DFT results

We ran HSE06 on r²SCAN geometries on an O atom (bonded to 1 Ga and 2 Zn; to 2 Ga and 2 Zn without the defect; 2.48 Å from the defect) at an O vacancy holding one H (charge +1; as H on metal; the missing O was bonded to 2 Ga and 1 Zn; nearest metals Ga at 1.8 Å, Ga at 2.2 Å, Zn at 2.4 Å, Ga at 2.9 Å and Ga at 3.1 Å) in a-Ga-Zn-O (cation ratio Ga:Zn = 5:1) (remark: such values missed their lab check; a learned potential made the glass) and found that its quadrupole coupling C_Q of ¹⁷O is 3.82 MHz. When an O atom (bonded to 1 In and 2 Ga; 2.87 Å from the defect) at an O vacancy (charge +2; the missing O was bonded to 1 In and 2 Ga; nearest metals Ga at 1.7 Å, Ga at 1.8 Å, In at 2.1 Å, Ga at 2.9 Å and Ga at 3.2 Å) in a-In-Ga-O (cation ratio In:Ga = 1:1) is calculated with LAK on r²SCAN geometries (remark: such values missed their lab check; a learned potential made the glass; includes a lasting rearrangement of the glass), the quadrupole coupling C_Q of ¹⁷O is 3.86 MHz. We ran HSE06 on r²SCAN geometries on an O atom (bonded to 3 In and 1 Ga; 2.36 Å from the defect) at an O vacancy holding two H (charge +2; as one H on metal and a hydroxyl; the missing O was bonded to 2 In and 1 Ga; nearest metals Ga at 1.9 Å, In at 2.2 Å, In at 2.2 Å, In at 3.4 Å and In at 3.7 Å) in amorphous In-Ga oxide (In:Ga = 2:1) (remark: such values missed their lab check; a learned potential made the glass) and found that its quadrupole coupling C_Q of ¹⁷O is 2.27 MHz. We ran HSE06 on r²SCAN geometries on an O atom (bonded to 3 In and 1 Zn; 3.70 Å from the defect) at an O vacancy (charge +2; the missing O was bonded to 2 In, 1 Ga and 1 Zn; nearest metals In at 2.0 Å, Ga at 2.1 Å, In at 2.6 Å, Zn at 2.8 Å and Zn at 3.2 Å) in amorphous InGaZnO_x (In/Ga/Zn molar ratio 3/1/2) (remark: such values missed their lab check; a learned potential made the glass; includes a lasting rearrangement of the glass) and found that its quadrupole coupling C_Q of ¹⁷O is 1.95 MHz. We ran DFT-r2SCAN on an O atom (bonded to 2 In and 2 Zn; 3.89 Å from the defect) at interstitial H (charge -1; as a hydroxyl; nearest metals Zn at 2.5 Å, Zn at 2.6 Å, Zn at 2.7 Å, In at 2.9 Å and Zn at 3.2 Å) in a-In-Zn-O (cation ratio In:Zn = 1:1) (remark: such values missed their lab check; a learned potential made the glass; it may ionize in a larger cell; metals trap two of the electrons, and in HSE06 such forms are almost never as stable as charge +1) and found that its quadrupole coupling C_Q of ¹⁷O is -1.44 MHz and its field-gradient asymmetry η is 0.35. When an O atom (bonded to 2 In, 1 Ga and 1 Zn; 3.77 Å from the defect) at interstitial H (charge +1; as a hydroxyl; nearest metals Zn at 2.2 Å, Zn at 2.4 Å, Zn at 2.4 Å, Zn at 2.5 Å and Zn at 3.2 Å) in amorphous InGaZnO_x (In/Ga/Zn molar ratio 2/1/3) is calculated with LAK on r²SCAN geometries (remark: such values missed their lab check; a learned potential made the glass; includes a lasting rearrangement of the glass), the quadrupole coupling C_Q of ¹⁷O is -3.40 MHz. When an O atom (bonded to 1 In, 1 Ga and 1 Zn; 3.13 Å from the defect) at an O vacancy holding two H (charge +2; as one H on metal and a hydroxyl; the missing O was bonded to 3 Ga; nearest metals Ga at 1.5 Å, Zn at 2.9 Å, Ga at 3.0 Å, Ga at 3.0 Å and Ga at 3.0 Å) in amorphous InGaZnO_x (In/Ga/Zn molar ratio 1/4/1) is calculated with DFT-r2SCAN (remark: such values missed their lab check; a learned potential made the glass; includes a lasting rearrangement of the glass), the quadrupole coupling C_Q of ¹⁷O is 5.30 MHz and the field-gradient asymmetry η is 0.36. We ran HSE06 on r²SCAN geometries on an O atom (bonded to 4 Zn; to 5 Zn without the defect; 3.41 Å from the defect) at an O vacancy (charge +2; the missing O was bonded to 1 In, 1 Ga and 2 Zn; nearest metals Zn at 1.5 Å, Ga at 2.3 Å, In at 2.4 Å, Ga at 3.2 Å and Zn at 3.3 Å) in low-density amorphous InGaZnO4 (5.53 g/cm³) (remark: such values missed their lab check; a learned potential made the glass) and found that its quadrupole coupling C_Q of ¹⁷O is -2.05 MHz. When an O atom (bonded to 1 In and 3 Zn at 1.93 to 2.18 Å) in amorphous In-Zn oxide (In:Zn = 1:2) (defect-free, quenched sample 5) is calculated with LAK on r²SCAN geometries (remark: such values missed their lab check; a learned potential made the glass), the quadrupole coupling C_Q of ¹⁷O is -2.69 MHz. When an O atom (neighbours In at 2.10 Å (which has 4 O), In at 2.17 Å (5 O), In at 2.24 Å (6 O), In at 2.41 Å (5 O); 2.57 Å from the defect) at an O vacancy (charge +2; the missing O was bonded to 3 In; nearest metals In at 2.2 Å, In at 2.4 Å, In at 2.6 Å, In at 3.0 Å and In at 3.4 Å) in In2O3 in the amorphous phase is calculated with DFT-r2SCAN (remark: such values missed their lab check; a learned potential made the glass), the quadrupole coupling C_Q of ¹⁷O is 2.63 MHz and the field-gradient asymmetry η is 0.75. We ran LAK on r²SCAN geometries on an O atom (bonded to 3 In and 1 Zn; 3.58 Å from the defect) at an O vacancy (charge +2; the missing O was bonded to 2 In and 1 Ga; nearest metals In at 2.5 Å, Ga at 2.6 Å, In at 2.6 Å, In at 3.2 Å and In at 3.5 Å) in amorphous In-Ga-Zn oxide (In:Ga:Zn = 4:1:1) (remark: such values missed their lab check; a learned potential made the glass; the sign means little, as η is near 1) and found that its quadrupole coupling C_Q of ¹⁷O is -0.65 MHz. We ran HSE06 on r²SCAN geometries on an O atom (bonded to 3 In and 1 Ga; 2.87 Å from the defect) at an O vacancy (charge +2; the missing O was bonded to 1 In and 2 Ga; nearest metals Ga at 2.4 Å, In at 2.5 Å, Ga at 3.4 Å, In at 3.4 Å and Ga at 3.4 Å) in amorphous InGaZnO_x (In/Ga/Zn molar ratio 2/3/1) (remark: such values missed their lab check; a learned potential made the glass; includes a lasting rearrangement of the glass) and found that its quadrupole coupling C_Q of ¹⁷O is 3.75 MHz.